Calculated properties

ScTiP (space group No. 129), neutral nitrogen interstitial defect (N_i), 48-atom simulation cell, with respect to the elemental phases
functional: MACE-MPA-0 (machine-learned potential)
formation energy E_f: -1.39 eV